First-principles data

formula  symmetry  system  functional  remark  result
Co$_{3}$PtSi$_{8}$  C2/m  -  LDA  -  D(E) averaged from about 0.4 eV below to about 0.4 eV above E$_{F}$ 0.288 states/eV per atom
Al$_{2}$Au  I4/mcm  -  PBEsol  -  D(E) averaged from about 0.4 eV below to about 0.4 eV above E$_{F}$ 0.341 states/eV per atom
Cu$_{6}$FeGeS$_{8}$  F$\bar{4}$3m  pressurized to 5 GPa  PBEsol  -  D(E) averaged from about 0.4 eV below to about 0.4 eV above E$_{F}$ 0.497 states/eV per atom; degree of spin polarisation around E$_{F}$ 4.55 %
Ta$_{3}$Nb$_{5}$N$_{8}$  P3m1  uniaxial strain ∥ [0001]: +1%  r²SCAN  -  D(E) averaged from about 0.4 eV below to about 0.4 eV above E$_{F}$ 0.073 states/eV per atom; strain energy 2.488 meV atom⁻¹; uniaxial normal stress (compression negative) 7.631 GPa
Co$_{3}$NiSi$_{8}$  C2/m  -  LDA  -  D(E) averaged from about 0.4 eV below to about 0.4 eV above E$_{F}$ 0.266 states/eV per atom
PtNiSi2  Pm  +4.5% shear strain between [100] and [010]  PBEsol  -  D(E) averaged from about 0.4 eV below to about 0.4 eV above E$_{F}$ 0.290 states/eV per atom; strain energy 7.970 meV atom⁻¹; τ 4.173 GPa
CoAgAl2  P4/mmm  spins alternating (100) planes  PBEsol  -  D(E) averaged from about 0.4 eV below to about 0.4 eV above E$_{F}$ 0.461 states/eV per atom; max. atomic spin moment m$_{s}$ 0.216 Bohr magnetons; energy relative to the ferromagnetically initialized state 21.25 meV per Co atom
LiCo$_{3}$Fe$_{3}$Ge$_{4}$  R3m  +0.5% equibiaxial strain in (11$\bar{2}$0)  PBE  -  D(E) averaged from about 0.4 eV below to about 0.4 eV above E$_{F}$ 0.851 states/eV per atom; degree of spin polarisation around E$_{F}$ -36.25 %; max. atomic spin moment m$_{s}$ 1.917 Bohr magnetons; strain energy 0.567 meV atom⁻¹; direction-averaged in-plane stress σ$_{ip}$ (positive for tension) 1.429 GPa
TaVC2  P-6  on the lattice of TaNbC2  WC  -  D(E) averaged from about 0.4 eV below to about 0.4 eV above E$_{F}$ 0.597 states/eV per atom
CoAgNi$_{2}$  P6/mmm  using the CoAgCu$_{2}$ cell parameters  PBEsol  -  D(E) averaged from about 0.4 eV below to about 0.4 eV above E$_{F}$ 1.617 states/eV per atom; degree of spin polarisation around E$_{F}$ -75.64 %; max. atomic spin moment m$_{s}$ 1.874 Bohr magnetons
In$_{4}$O$_{3}$  P2$_{1}$/m  -  PBE+D3(BJ)  -  D(E) averaged from about 0.4 eV below to about 0.4 eV above E$_{F}$ 0.083 states/eV per atom
SiWO$_{5}$  Pmma  -  PBEsol  doubtful  D(E) averaged from about 0.4 eV below to about 0.4 eV above E$_{F}$ 0.155 states/eV per atom